DFT results

DFT-r2SCAN run on tetragonal Ti4CuAg intermetallic in P4/mmm finished: elastic constant (C11) = 209 GPa, elastic constant (C12) = 57.3 GPa, elastic constant (C13) = 113 GPa, elastic constant (C33) = 161 GPa, elastic constant (C44) = 85.7 GPa, elastic constant (C66) = 34.8 GPa
DFT-r2SCAN run on tetragonal cobalt chromium germanide (Co2CrGe) in P4/mmm finished: quadrupole coupling size (Cr) = 5.17 MHz, highest NQR line (Cr) = 2.59 MHz, field gradient Vzz (Ge) = 6.16 ×10²¹ V/m², field gradient's asymmetry (Ge) = 0.00, quadrupole coupling size (Ge) = 29.2 MHz, highest NQR line (Ge) = 4.86 MHz